Simulation summary

crystal	space group	case	functional	distance between the W-W neighbours that the load stretches most (at 0% tensile strain) [Å]	distance between the W-W neighbours that the load stretches most (at 1% tensile strain) [Å]	distance between the W-W neighbours that the load stretches most (at 2.5% tensile strain) [Å]	distance between the W-W neighbours that the load stretches most (at 5% tensile strain) [Å]	distance between the W-W neighbours that the load stretches most (at 7.5% tensile strain) [Å]	distance between the W-W neighbours that the load stretches most (at 10% tensile strain) [Å]
W	Im-3m	in tension along [221], other stresses relaxed	r2SCAN meta-GGA	2.743	2.768	2.806	2.874	2.941	3.010